Relaxed structures from a DFT study of adsorbed atomic H on the (110) surface of NiAl (Pm-3m); unreconstructed, with the step along [1-11], on the vicinal (5 4 -1) surface with terraces 10.5 Å wide, one H per 9.9 Å of step

They can include metastable forms, forms that only their symmetry keeps from distorting, and reference structures, such as a clean host or a free molecule. Many lattices were held, and may come from another functional.

A slab (46 Al, 1 H and 46 Ni atoms), relaxed in PBEsol with the first 44 atoms held:
93
Lattice="9.9174 0 0 0 10.712 0 0 0 23.7" pbc="T T F"
Al 0.826 6.886 5.491
Ni 3.306 6.886 5.491
Al 5.785 6.886 5.491
Ni 8.264 6.886 5.491
Ni 1.653 9.182 5.932
Al 4.132 9.182 5.932
Ni 6.612 9.182 5.932
Al 9.091 9.182 5.932
Ni 0 0.765 6.374
Al 2.479 0.765 6.374
Ni 4.959 0.765 6.374
Al 7.438 0.765 6.374
Al 0.826 3.061 6.816
Ni 3.306 3.061 6.816
Al 5.785 3.061 6.816
Ni 8.264 3.061 6.816
Ni 1.653 5.356 7.258
Al 4.132 5.356 7.258
Ni 6.612 5.356 7.258
Al 9.091 5.356 7.258
Ni 0 7.651 7.699
Al 2.479 7.651 7.699
Ni 4.959 7.651 7.699
Al 7.438 7.651 7.699
Al 0.826 9.947 8.141
Ni 3.306 9.947 8.141
Al 5.785 9.947 8.141
Ni 8.264 9.947 8.141
Ni 1.653 1.53 8.583
Al 4.132 1.53 8.583
Ni 6.612 1.53 8.583
Al 9.091 1.53 8.583
Ni 0 3.826 9.025
Al 2.479 3.826 9.025
Ni 4.959 3.826 9.025
Al 7.438 3.826 9.025
Al 0.826 6.121 9.466
Ni 3.306 6.121 9.466
Al 5.785 6.121 9.466
Ni 8.264 6.121 9.466
Ni 1.653 8.417 9.908
Al 4.132 8.417 9.908
Ni 6.612 8.417 9.908
Al 9.091 8.417 9.908
Ni 0.002 0.006 10.334
Al 2.483 10.709 10.334
Ni 4.965 10.71 10.335
Al 7.444 10.706 10.339
Al 0.838 2.296 10.773
Ni 3.317 2.294 10.753
Al 5.797 2.299 10.769
Ni 8.277 2.288 10.755
Ni 1.624 4.603 11.244
Ni 6.581 4.6 11.25
Al 4.115 4.605 11.263
Al 9.076 4.604 11.258
Al 2.465 6.886 11.701
Ni 4.937 6.865 11.71
Al 7.423 6.881 11.684
Ni 9.907 6.87 11.726
Al 0.81 9.187 12.064
Ni 3.279 9.184 12.111
Al 5.769 9.182 12.092
Ni 8.26 9.182 12.115
Ni 1.658 0.738 12.531
Ni 6.618 0.75 12.522
Al 4.149 0.774 12.523
Al 9.106 0.762 12.544
Al 2.516 3.048 12.924
Al 7.478 3.039 12.927
Ni 0.05 3.069 12.946
Ni 5.007 3.067 12.95
Ni 3.272 5.398 13.486
Ni 8.225 5.378 13.474
Al 0.826 5.412 13.597
Al 5.78 5.415 13.597
Ni 6.572 7.735 13.779
Ni 1.585 7.772 13.823
Al 9.018 7.636 13.943
Al 4.106 7.672 13.97
Ni 0.019 9.915 14.231
Ni 4.965 9.976 14.207
Al 7.44 9.934 14.413
Al 2.528 9.968 14.394
Ni 3.328 1.518 14.624
Ni 8.279 1.505 14.636
Al 0.836 1.468 14.827
Al 5.797 1.469 14.841
Ni 1.722 3.669 14.99
Ni 6.68 3.671 14.988
H 0.946 8.748 15.013
Al 9.112 3.749 15.147
Al 4.151 3.758 15.148

A slab (46 Al, 1 H and 46 Ni atoms), relaxed in PBEsol with the first 44 atoms held:
93
Lattice="9.9174 0 0 0 10.712 0 0 0 23.7" pbc="T T F"
Al 0.826 6.886 5.491
Ni 3.306 6.886 5.491
Al 5.785 6.886 5.491
Ni 8.264 6.886 5.491
Ni 1.653 9.182 5.932
Al 4.132 9.182 5.932
Ni 6.612 9.182 5.932
Al 9.091 9.182 5.932
Ni 0 0.765 6.374
Al 2.479 0.765 6.374
Ni 4.959 0.765 6.374
Al 7.438 0.765 6.374
Al 0.826 3.061 6.816
Ni 3.306 3.061 6.816
Al 5.785 3.061 6.816
Ni 8.264 3.061 6.816
Ni 1.653 5.356 7.258
Al 4.132 5.356 7.258
Ni 6.612 5.356 7.258
Al 9.091 5.356 7.258
Ni 0 7.651 7.699
Al 2.479 7.651 7.699
Ni 4.959 7.651 7.699
Al 7.438 7.651 7.699
Al 0.826 9.947 8.141
Ni 3.306 9.947 8.141
Al 5.785 9.947 8.141
Ni 8.264 9.947 8.141
Ni 1.653 1.53 8.583
Al 4.132 1.53 8.583
Ni 6.612 1.53 8.583
Al 9.091 1.53 8.583
Ni 0 3.826 9.025
Al 2.479 3.826 9.025
Ni 4.959 3.826 9.025
Al 7.438 3.826 9.025
Al 0.826 6.121 9.466
Ni 3.306 6.121 9.466
Al 5.785 6.121 9.466
Ni 8.264 6.121 9.466
Ni 1.653 8.417 9.908
Al 4.132 8.417 9.908
Ni 6.612 8.417 9.908
Al 9.091 8.417 9.908
Ni 9.914 0.003 10.336
Al 2.478 10.706 10.336
Ni 4.959 10.707 10.336
Al 7.433 10.709 10.347
Ni 8.278 2.3 10.744
Al 0.831 2.3 10.765
Ni 3.312 2.286 10.755
Al 5.794 2.285 10.775
Ni 1.62 4.6 11.239
Ni 6.575 4.589 11.242
Al 4.112 4.596 11.255
Al 9.07 4.599 11.257
Ni 4.939 6.85 11.71
Al 2.463 6.874 11.68
Al 7.425 6.873 11.682
Ni 9.894 6.859 11.709
Al 0.793 9.183 12.087
Ni 3.27 9.171 12.097
Al 5.751 9.165 12.098
Ni 8.237 9.174 12.104
Ni 1.632 0.763 12.518
Al 4.117 0.753 12.533
Al 9.075 0.764 12.527
Ni 6.571 0.718 12.557
Al 2.504 3.05 12.919
Al 7.461 3.028 12.921
Ni 0.034 3.061 12.943
Ni 4.991 3.06 12.943
Ni 3.265 5.388 13.477
Ni 8.223 5.376 13.474
Al 0.817 5.403 13.595
Al 5.776 5.396 13.594
Ni 1.608 7.723 13.753
Ni 6.593 7.702 13.765
Al 4.093 7.657 13.953
Al 9.064 7.657 13.972
Ni 9.891 9.968 14.207
Ni 4.928 9.95 14.257
Al 2.448 9.927 14.384
Al 7.431 9.917 14.406
Ni 3.286 1.517 14.616
Ni 8.258 1.491 14.631
Al 0.811 1.456 14.846
Al 5.772 1.468 14.833
Ni 1.704 3.656 14.988
Ni 6.669 3.656 14.987
Al 4.136 3.747 15.145
Al 9.095 3.738 15.145
H 4.152 9.154 15.344

A slab (46 Al, 1 H and 46 Ni atoms), relaxed in PBEsol with the first 44 atoms held:
93
Lattice="9.9174 0 0 0 10.712 0 0 0 23.7" pbc="T T F"
Al 0.826 6.886 5.491
Ni 3.306 6.886 5.491
Al 5.785 6.886 5.491
Ni 8.264 6.886 5.491
Ni 1.653 9.182 5.932
Al 4.132 9.182 5.932
Ni 6.612 9.182 5.932
Al 9.091 9.182 5.932
Ni 0 0.765 6.374
Al 2.479 0.765 6.374
Ni 4.959 0.765 6.374
Al 7.438 0.765 6.374
Al 0.826 3.061 6.816
Ni 3.306 3.061 6.816
Al 5.785 3.061 6.816
Ni 8.264 3.061 6.816
Ni 1.653 5.356 7.258
Al 4.132 5.356 7.258
Ni 6.612 5.356 7.258
Al 9.091 5.356 7.258
Ni 0 7.651 7.699
Al 2.479 7.651 7.699
Ni 4.959 7.651 7.699
Al 7.438 7.651 7.699
Al 0.826 9.947 8.141
Ni 3.306 9.947 8.141
Al 5.785 9.947 8.141
Ni 8.264 9.947 8.141
Ni 1.653 1.53 8.583
Al 4.132 1.53 8.583
Ni 6.612 1.53 8.583
Al 9.091 1.53 8.583
Ni 0 3.826 9.025
Al 2.479 3.826 9.025
Ni 4.959 3.826 9.025
Al 7.438 3.826 9.025
Al 0.826 6.121 9.466
Ni 3.306 6.121 9.466
Al 5.785 6.121 9.466
Ni 8.264 6.121 9.466
Ni 1.653 8.417 9.908
Al 4.132 8.417 9.908
Ni 6.612 8.417 9.908
Al 9.091 8.417 9.908
Ni 0.006 10.71 10.337
Al 2.48 10.706 10.338
Ni 4.962 10.706 10.339
Al 7.439 10.704 10.337
Ni 3.318 2.284 10.748
Al 0.834 2.298 10.767
Al 5.792 2.293 10.77
Ni 8.27 2.288 10.75
Ni 1.614 4.604 11.235
Ni 6.574 4.595 11.242
Al 4.109 4.601 11.253
Al 9.07 4.596 11.259
Al 2.463 6.879 11.688
Ni 4.932 6.859 11.71
Al 7.422 6.878 11.686
Ni 9.894 6.856 11.707
Al 0.812 9.177 12.092
Ni 3.288 9.178 12.1
Al 5.766 9.176 12.102
Ni 8.249 9.174 12.108
Ni 1.647 0.762 12.527
Al 4.127 0.761 12.54
Ni 6.606 0.751 12.524
Al 9.085 0.76 12.52
Al 7.466 3.043 12.919
Al 2.511 3.053 12.899
Ni 4.984 3.059 12.947
Ni 0.055 3.064 12.953
Ni 3.259 5.382 13.483
Ni 8.233 5.381 13.471
Al 0.821 5.399 13.614
Al 5.789 5.411 13.58
Ni 1.62 7.721 13.774
Ni 6.584 7.72 13.779
Al 4.105 7.662 13.973
Al 9.064 7.651 13.978
Ni 9.891 9.95 14.197
Ni 4.932 9.968 14.213
Al 2.463 9.922 14.398
Al 7.417 9.921 14.412
Ni 8.247 1.496 14.619
Ni 3.28 1.53 14.662
Al 0.765 1.43 14.798
Al 5.77 1.459 14.834
Ni 1.732 3.607 15.007
Ni 6.664 3.659 14.985
Al 9.087 3.742 15.142
Al 4.179 3.799 15.122
H 2.314 2.3 15.821

A slab (46 Al, 1 H and 46 Ni atoms), relaxed in PBEsol with the first 44 atoms held:
93
Lattice="9.9174 0 0 0 10.712 0 0 0 23.7" pbc="T T F"
Al 0.826 6.886 5.491
Ni 3.306 6.886 5.491
Al 5.785 6.886 5.491
Ni 8.264 6.886 5.491
Ni 1.653 9.182 5.932
Al 4.132 9.182 5.932
Ni 6.612 9.182 5.932
Al 9.091 9.182 5.932
Ni 0 0.765 6.374
Al 2.479 0.765 6.374
Ni 4.959 0.765 6.374
Al 7.438 0.765 6.374
Al 0.826 3.061 6.816
Ni 3.306 3.061 6.816
Al 5.785 3.061 6.816
Ni 8.264 3.061 6.816
Ni 1.653 5.356 7.258
Al 4.132 5.356 7.258
Ni 6.612 5.356 7.258
Al 9.091 5.356 7.258
Ni 0 7.651 7.699
Al 2.479 7.651 7.699
Ni 4.959 7.651 7.699
Al 7.438 7.651 7.699
Al 0.826 9.947 8.141
Ni 3.306 9.947 8.141
Al 5.785 9.947 8.141
Ni 8.264 9.947 8.141
Ni 1.653 1.53 8.583
Al 4.132 1.53 8.583
Ni 6.612 1.53 8.583
Al 9.091 1.53 8.583
Ni 0 3.826 9.025
Al 2.479 3.826 9.025
Ni 4.959 3.826 9.025
Al 7.438 3.826 9.025
Al 0.826 6.121 9.466
Ni 3.306 6.121 9.466
Al 5.785 6.121 9.466
Ni 8.264 6.121 9.466
Ni 1.653 8.417 9.908
Al 4.132 8.417 9.908
Ni 6.612 8.417 9.908
Al 9.091 8.417 9.908
Ni 0.004 10.709 10.335
Al 2.483 10.71 10.344
Ni 4.966 10.711 10.337
Al 7.446 10.707 10.333
Ni 3.321 2.29 10.749
Ni 8.283 2.285 10.748
Al 0.846 2.291 10.777
Al 5.801 2.297 10.767
Ni 1.627 4.599 11.243
Ni 6.582 4.601 11.242
Al 4.116 4.605 11.256
Al 9.078 4.604 11.251
Al 2.469 6.886 11.689
Ni 4.937 6.865 11.71
Al 7.428 6.888 11.685
Ni 9.896 6.869 11.709
Al 0.82 9.191 12.099
Ni 3.301 9.188 12.101
Al 5.778 9.179 12.089
Ni 8.256 9.189 12.103
Ni 6.629 0.747 12.517
Al 4.159 0.774 12.532
Al 9.117 0.769 12.531
Ni 1.697 0.769 12.567
Al 7.492 3.046 12.911
Ni 0.061 3.079 12.943
Al 2.533 3.056 12.926
Ni 5.025 3.081 12.937
Ni 3.272 5.401 13.489
Ni 8.24 5.398 13.467
Al 0.826 5.422 13.59
Al 5.794 5.424 13.584
Ni 1.631 7.732 13.779
Ni 6.595 7.737 13.782
Al 4.116 7.67 13.973
Al 9.075 7.673 13.976
Ni 4.971 9.957 14.191
Ni 9.914 9.974 14.217
Al 2.482 9.919 14.406
Al 7.446 9.934 14.421
Ni 8.278 1.508 14.628
Ni 3.312 1.493 14.673
Al 0.82 1.476 14.83
Al 5.8 1.481 14.812
Ni 1.718 3.689 14.982
Ni 6.689 3.685 14.96
Al 4.168 3.758 15.129
Al 9.109 3.762 15.139
H 4.107 1.861 15.951

A slab (46 Al, 1 H and 46 Ni atoms), relaxed in PBEsol with the first 44 atoms held:
93
Lattice="9.9174 0 0 0 10.712 0 0 0 23.7" pbc="T T F"
Al 0.826 6.886 5.491
Ni 3.306 6.886 5.491
Al 5.785 6.886 5.491
Ni 8.264 6.886 5.491
Ni 1.653 9.182 5.932
Al 4.132 9.182 5.932
Ni 6.612 9.182 5.932
Al 9.091 9.182 5.932
Ni 0 0.765 6.374
Al 2.479 0.765 6.374
Ni 4.959 0.765 6.374
Al 7.438 0.765 6.374
Al 0.826 3.061 6.816
Ni 3.306 3.061 6.816
Al 5.785 3.061 6.816
Ni 8.264 3.061 6.816
Ni 1.653 5.356 7.258
Al 4.132 5.356 7.258
Ni 6.612 5.356 7.258
Al 9.091 5.356 7.258
Ni 0 7.651 7.699
Al 2.479 7.651 7.699
Ni 4.959 7.651 7.699
Al 7.438 7.651 7.699
Al 0.826 9.947 8.141
Ni 3.306 9.947 8.141
Al 5.785 9.947 8.141
Ni 8.264 9.947 8.141
Ni 1.653 1.53 8.583
Al 4.132 1.53 8.583
Ni 6.612 1.53 8.583
Al 9.091 1.53 8.583
Ni 0 3.826 9.025
Al 2.479 3.826 9.025
Ni 4.959 3.826 9.025
Al 7.438 3.826 9.025
Al 0.826 6.121 9.466
Ni 3.306 6.121 9.466
Al 5.785 6.121 9.466
Ni 8.264 6.121 9.466
Ni 1.653 8.417 9.908
Al 4.132 8.417 9.908
Ni 6.612 8.417 9.908
Al 9.091 8.417 9.908
Ni 0.006 0 10.337
Al 2.481 10.709 10.339
Ni 4.963 10.709 10.338
Al 7.441 10.705 10.335
Ni 3.32 2.286 10.747
Al 0.835 2.299 10.769
Al 5.794 2.295 10.771
Ni 8.27 2.288 10.75
Ni 1.621 4.608 11.236
Ni 6.581 4.596 11.244
Al 4.115 4.604 11.251
Al 9.077 4.597 11.26
Al 2.468 6.883 11.689
Ni 4.937 6.86 11.711
Al 7.427 6.881 11.686
Ni 9.898 6.86 11.708
Al 0.814 9.184 12.093
Ni 3.29 9.184 12.1
Al 5.768 9.18 12.1
Ni 8.251 9.178 12.107
Ni 1.656 0.769 12.532
Al 4.136 0.768 12.539
Ni 6.613 0.754 12.521
Al 9.092 0.765 12.525
Al 7.477 3.046 12.924
Al 2.522 3.06 12.898
Ni 4.996 3.071 12.948
Ni 0.068 3.072 12.961
Ni 3.279 5.39 13.478
Ni 8.241 5.385 13.474
Al 0.835 5.407 13.612
Al 5.801 5.419 13.585
Ni 1.626 7.73 13.775
Ni 6.591 7.727 13.778
Al 4.112 7.673 13.971
Al 9.069 7.655 13.977
Ni 4.945 9.977 14.212
Ni 9.896 9.952 14.201
Al 2.471 9.931 14.404
Al 7.425 9.927 14.414
Ni 8.253 1.502 14.624
Ni 3.28 1.531 14.659
Al 0.775 1.436 14.804
Al 5.78 1.469 14.831
Ni 1.737 3.613 15.005
Ni 6.675 3.667 14.992
Al 9.101 3.747 15.149
Al 4.19 3.806 15.124
H 2.697 2.577 15.856

A slab (46 Al, 1 H and 46 Ni atoms), relaxed in PBEsol with the first 44 atoms held:
93
Lattice="9.9174 0 0 0 10.712 0 0 0 23.7" pbc="T T F"
Al 0.826 6.886 5.491
Ni 3.306 6.886 5.491
Al 5.785 6.886 5.491
Ni 8.264 6.886 5.491
Ni 1.653 9.182 5.932
Al 4.132 9.182 5.932
Ni 6.612 9.182 5.932
Al 9.091 9.182 5.932
Ni 0 0.765 6.374
Al 2.479 0.765 6.374
Ni 4.959 0.765 6.374
Al 7.438 0.765 6.374
Al 0.826 3.061 6.816
Ni 3.306 3.061 6.816
Al 5.785 3.061 6.816
Ni 8.264 3.061 6.816
Ni 1.653 5.356 7.258
Al 4.132 5.356 7.258
Ni 6.612 5.356 7.258
Al 9.091 5.356 7.258
Ni 0 7.651 7.699
Al 2.479 7.651 7.699
Ni 4.959 7.651 7.699
Al 7.438 7.651 7.699
Al 0.826 9.947 8.141
Ni 3.306 9.947 8.141
Al 5.785 9.947 8.141
Ni 8.264 9.947 8.141
Ni 1.653 1.53 8.583
Al 4.132 1.53 8.583
Ni 6.612 1.53 8.583
Al 9.091 1.53 8.583
Ni 0 3.826 9.025
Al 2.479 3.826 9.025
Ni 4.959 3.826 9.025
Al 7.438 3.826 9.025
Al 0.826 6.121 9.466
Ni 3.306 6.121 9.466
Al 5.785 6.121 9.466
Ni 8.264 6.121 9.466
Ni 1.653 8.417 9.908
Al 4.132 8.417 9.908
Ni 6.612 8.417 9.908
Al 9.091 8.417 9.908
Ni 0.001 0.005 10.333
Al 2.482 10.708 10.334
Ni 4.965 10.711 10.335
Al 7.442 10.705 10.338
Al 0.836 2.296 10.772
Ni 3.315 2.291 10.752
Al 5.795 2.299 10.768
Ni 8.274 2.287 10.756
Ni 1.622 4.6 11.241
Ni 6.581 4.601 11.249
Al 4.114 4.602 11.26
Al 9.075 4.603 11.257
Al 2.465 6.882 11.698
Ni 4.937 6.862 11.709
Al 7.422 6.879 11.683
Ni 9.905 6.868 11.723
Al 0.808 9.185 12.06
Ni 3.279 9.177 12.108
Al 5.769 9.179 12.092
Ni 8.258 9.178 12.112
Ni 1.649 0.738 12.532
Al 4.143 0.769 12.524
Ni 6.613 0.75 12.521
Al 9.1 0.761 12.542
Al 2.51 3.044 12.921
Al 7.471 3.039 12.925
Ni 0.044 3.067 12.946
Ni 5 3.063 12.948
Ni 3.271 5.39 13.482
Ni 8.222 5.377 13.475
Al 0.825 5.407 13.593
Al 5.777 5.408 13.596
Ni 6.571 7.73 13.78
Ni 1.586 7.767 13.814
Al 9.02 7.634 13.939
Al 4.103 7.667 13.971
Ni 0.017 9.913 14.225
Ni 4.963 9.972 14.204
Al 7.437 9.932 14.407
Al 2.521 9.964 14.389
Ni 3.319 1.516 14.625
Ni 8.271 1.503 14.637
Al 0.828 1.462 14.827
Al 5.79 1.464 14.841
Ni 1.719 3.663 14.987
Ni 6.676 3.664 14.989
H 0.81 8.651 14.993
Al 9.108 3.747 15.145
Al 4.148 3.756 15.149

A slab (46 Al, 1 H and 46 Ni atoms), relaxed in PBEsol with the first 44 atoms held:
93
Lattice="9.9174 0 0 0 10.712 0 0 0 23.7" pbc="T T F"
Al 0.826 6.886 5.491
Ni 3.306 6.886 5.491
Al 5.785 6.886 5.491
Ni 8.264 6.886 5.491
Ni 1.653 9.182 5.932
Al 4.132 9.182 5.932
Ni 6.612 9.182 5.932
Al 9.091 9.182 5.932
Ni 0 0.765 6.374
Al 2.479 0.765 6.374
Ni 4.959 0.765 6.374
Al 7.438 0.765 6.374
Al 0.826 3.061 6.816
Ni 3.306 3.061 6.816
Al 5.785 3.061 6.816
Ni 8.264 3.061 6.816
Ni 1.653 5.356 7.258
Al 4.132 5.356 7.258
Ni 6.612 5.356 7.258
Al 9.091 5.356 7.258
Ni 0 7.651 7.699
Al 2.479 7.651 7.699
Ni 4.959 7.651 7.699
Al 7.438 7.651 7.699
Al 0.826 9.947 8.141
Ni 3.306 9.947 8.141
Al 5.785 9.947 8.141
Ni 8.264 9.947 8.141
Ni 1.653 1.53 8.583
Al 4.132 1.53 8.583
Ni 6.612 1.53 8.583
Al 9.091 1.53 8.583
Ni 0 3.826 9.025
Al 2.479 3.826 9.025
Ni 4.959 3.826 9.025
Al 7.438 3.826 9.025
Al 0.826 6.121 9.466
Ni 3.306 6.121 9.466
Al 5.785 6.121 9.466
Ni 8.264 6.121 9.466
Ni 1.653 8.417 9.908
Al 4.132 8.417 9.908
Ni 6.612 8.417 9.908
Al 9.091 8.417 9.908
Ni 0.002 0.001 10.336
Al 2.481 10.707 10.329
Ni 4.966 10.705 10.331
Al 7.442 10.708 10.337
Al 0.83 2.302 10.781
Ni 3.307 2.288 10.752
Al 5.792 2.299 10.774
Ni 8.268 2.29 10.758
Ni 1.628 4.601 11.238
Al 4.122 4.595 11.243
Ni 6.582 4.594 11.258
Al 9.079 4.595 11.267
Al 2.467 6.889 11.673
Ni 4.947 6.861 11.698
Al 7.431 6.879 11.689
Ni 9.898 6.858 11.706
Al 0.808 9.181 12.092
Ni 3.289 9.185 12.097
Al 5.773 9.181 12.094
Ni 8.248 9.183 12.106
Ni 1.664 0.746 12.513
Al 4.154 0.761 12.5
Ni 6.619 0.764 12.523
Al 9.104 0.775 12.532
Al 2.525 3.05 12.926
Al 7.484 3.05 12.941
Ni 0.082 3.092 12.998
Ni 4.998 3.077 12.971
Ni 3.292 5.4 13.409
Ni 8.235 5.393 13.487
Al 0.84 5.413 13.606
Al 5.786 5.419 13.611
Ni 1.63 7.723 13.767
Ni 6.591 7.732 13.779
Al 4.114 7.666 13.964
Al 9.076 7.665 13.974
Ni 4.948 9.974 14.198
Ni 9.905 9.969 14.201
Al 2.471 9.909 14.41
Al 7.433 9.935 14.41
Ni 3.341 1.455 14.573
Ni 8.274 1.506 14.637
Al 0.832 1.452 14.811
Al 5.793 1.461 14.847
Ni 1.722 3.652 15.033
Ni 6.667 3.668 15.009
Al 4.128 3.76 15.15
Al 9.106 3.759 15.177
H 2.705 3.996 16.236

A slab (46 Al, 1 H and 46 Ni atoms), relaxed in PBEsol with the first 44 atoms held:
93
Lattice="9.9174 0 0 0 10.712 0 0 0 23.7" pbc="T T F"
Al 0.826 6.886 5.491
Ni 3.306 6.886 5.491
Al 5.785 6.886 5.491
Ni 8.264 6.886 5.491
Ni 1.653 9.182 5.932
Al 4.132 9.182 5.932
Ni 6.612 9.182 5.932
Al 9.091 9.182 5.932
Ni 0 0.765 6.374
Al 2.479 0.765 6.374
Ni 4.959 0.765 6.374
Al 7.438 0.765 6.374
Al 0.826 3.061 6.816
Ni 3.306 3.061 6.816
Al 5.785 3.061 6.816
Ni 8.264 3.061 6.816
Ni 1.653 5.356 7.258
Al 4.132 5.356 7.258
Ni 6.612 5.356 7.258
Al 9.091 5.356 7.258
Ni 0 7.651 7.699
Al 2.479 7.651 7.699
Ni 4.959 7.651 7.699
Al 7.438 7.651 7.699
Al 0.826 9.947 8.141
Ni 3.306 9.947 8.141
Al 5.785 9.947 8.141
Ni 8.264 9.947 8.141
Ni 1.653 1.53 8.583
Al 4.132 1.53 8.583
Ni 6.612 1.53 8.583
Al 9.091 1.53 8.583
Ni 0 3.826 9.025
Al 2.479 3.826 9.025
Ni 4.959 3.826 9.025
Al 7.438 3.826 9.025
Al 0.826 6.121 9.466
Ni 3.306 6.121 9.466
Al 5.785 6.121 9.466
Ni 8.264 6.121 9.466
Ni 1.653 8.417 9.908
Al 4.132 8.417 9.908
Ni 6.612 8.417 9.908
Al 9.091 8.417 9.908
Ni 0.007 10.71 10.329
Al 2.481 10.706 10.343
Ni 4.965 10.71 10.335
Al 7.444 10.704 10.341
Al 0.835 2.292 10.774
Ni 3.313 2.289 10.756
Al 5.791 2.3 10.768
Ni 8.272 2.291 10.754
Ni 1.621 4.597 11.24
Ni 6.58 4.606 11.24
Al 4.115 4.601 11.258
Al 9.072 4.602 11.256
Al 2.475 6.875 11.681
Ni 4.948 6.866 11.713
Al 7.431 6.885 11.686
Ni 9.904 6.856 11.711
Al 0.818 9.17 12.089
Ni 3.296 9.171 12.106
Al 5.774 9.183 12.098
Ni 8.27 9.187 12.13
Ni 1.634 0.729 12.544
Al 4.136 0.762 12.527
Ni 6.606 0.762 12.521
Al 9.092 0.774 12.525
Al 2.506 3.04 12.923
Ni 0.036 3.073 12.949
Ni 4.993 3.064 12.95
Al 7.464 3.056 12.921
Ni 3.271 5.387 13.478
Ni 8.231 5.394 13.482
Al 0.824 5.4 13.597
Al 5.784 5.407 13.596
Ni 1.645 7.704 13.766
Ni 6.594 7.727 13.78
Al 4.12 7.663 13.978
Al 9.073 7.659 13.967
Ni 4.946 9.971 14.214
Ni 9.905 9.954 14.244
Al 2.479 9.924 14.398
Al 7.423 9.935 14.4
Ni 3.303 1.497 14.624
Ni 8.253 1.525 14.615
Al 0.821 1.466 14.826
Al 5.776 1.462 14.846
Ni 1.715 3.656 14.993
Ni 6.67 3.663 14.992
Al 4.142 3.744 15.148
Al 9.102 3.753 15.153
H 9.901 9.678 15.705

A slab (46 Al, 1 H and 46 Ni atoms), relaxed in PBEsol with the first 44 atoms held:
93
Lattice="9.9174 0 0 0 10.712 0 0 0 23.7" pbc="T T F"
Al 0.826 6.886 5.491
Ni 3.306 6.886 5.491
Al 5.785 6.886 5.491
Ni 8.264 6.886 5.491
Ni 1.653 9.182 5.932
Al 4.132 9.182 5.932
Ni 6.612 9.182 5.932
Al 9.091 9.182 5.932
Ni 0 0.765 6.374
Al 2.479 0.765 6.374
Ni 4.959 0.765 6.374
Al 7.438 0.765 6.374
Al 0.826 3.061 6.816
Ni 3.306 3.061 6.816
Al 5.785 3.061 6.816
Ni 8.264 3.061 6.816
Ni 1.653 5.356 7.258
Al 4.132 5.356 7.258
Ni 6.612 5.356 7.258
Al 9.091 5.356 7.258
Ni 0 7.651 7.699
Al 2.479 7.651 7.699
Ni 4.959 7.651 7.699
Al 7.438 7.651 7.699
Al 0.826 9.947 8.141
Ni 3.306 9.947 8.141
Al 5.785 9.947 8.141
Ni 8.264 9.947 8.141
Ni 1.653 1.53 8.583
Al 4.132 1.53 8.583
Ni 6.612 1.53 8.583
Al 9.091 1.53 8.583
Ni 0 3.826 9.025
Al 2.479 3.826 9.025
Ni 4.959 3.826 9.025
Al 7.438 3.826 9.025
Al 0.826 6.121 9.466
Ni 3.306 6.121 9.466
Al 5.785 6.121 9.466
Ni 8.264 6.121 9.466
Ni 1.653 8.417 9.908
Al 4.132 8.417 9.908
Ni 6.612 8.417 9.908
Al 9.091 8.417 9.908
Ni 9.914 0 10.333
Al 2.478 10.705 10.336
Ni 4.961 10.707 10.334
Al 7.438 10.702 10.337
Ni 3.312 2.288 10.749
Al 0.83 2.287 10.771
Al 5.788 2.29 10.768
Ni 8.267 2.281 10.753
Ni 1.608 4.588 11.247
Al 4.101 4.594 11.261
Ni 6.565 4.583 11.251
Al 9.062 4.593 11.255
Al 2.446 6.872 11.7
Ni 4.918 6.852 11.713
Al 7.404 6.866 11.68
Ni 9.881 6.856 11.723
Al 0.795 9.173 12.063
Ni 3.264 9.165 12.109
Al 5.753 9.168 12.087
Ni 8.243 9.164 12.108
Ni 1.637 0.725 12.532
Ni 6.6 0.735 12.521
Al 9.088 0.745 12.539
Al 4.131 0.755 12.525
Al 2.498 3.03 12.92
Ni 4.987 3.049 12.948
Al 7.461 3.023 12.924
Ni 0.032 3.05 12.943
Ni 3.248 5.377 13.483
Ni 8.206 5.36 13.469
Al 0.805 5.393 13.592
Al 5.759 5.394 13.597
Ni 6.548 7.715 13.775
Ni 1.57 7.756 13.82
Al 8.993 7.618 13.939
Al 4.081 7.651 13.974
Ni 0.006 9.904 14.229
Ni 4.946 9.948 14.203
Al 7.418 9.913 14.405
Al 2.508 9.951 14.391
Ni 3.305 1.504 14.625
Ni 8.256 1.481 14.631
Al 0.814 1.444 14.829
Al 5.775 1.445 14.837
Ni 1.7 3.648 14.983
Ni 6.658 3.649 14.984
H 0.626 8.527 14.967
Al 4.13 3.741 15.147
Al 9.09 3.726 15.141
